Computed values

Crystal, Case, Theory, Remark, Result
Ru(0001) with a quarter monolayer of atomic oxygen adsorbed at hcp hollows in a (2×2) arrangement, "surface Ru atom (bonded to O and 9 Ru, and to Cl of the adsorbate; 1.1 Å below the adsorbate-free surface's top heavy atom; one of 2 alike) beside reacted MoCl5 (split into Cl4Mo (on Ru) and Cl (on Ru)), coverage = 0.99/nm2", r2SCAN ΔSCF on r2SCAN+rVV10 geometries, "its lab check passed, but had no case like this; other products may be lower", "core-level Ru 3d5/2 binding energy (from the Fermi level, calibrated to one measured line) 280.19 eV; core-level Ru 3d5/2 binding-energy shift (relative to the substrate's own line) 0.19 eV; initial-state part of the Ru 3d5/2 shift (relative to the substrate's own line) 0.24 eV; final-state (screening) part of the Ru 3d5/2 shift (relative to the substrate's own line) -0.05 eV"
clean (110)-oriented RuAl surface, "surface Ru atom (bonded to 6 Al and 4 Ru, and to Al of the adsorbate; level with the adsorbate-free surface's top heavy atom) beside reacted AlMe2Cl (split into C2H6Al (on Ru) and Cl (on Al and Ru)), coverage = 1.00/nm2", PBEsol ΔSCF on r2SCAN+rVV10 geometries, "its lab check passed, but had no case like this; its calibration, in a metal, may not carry over; other products may be lower", "core-level Ru 3d5/2 binding energy (from the Fermi level, calibrated to one measured line) 278.65 eV"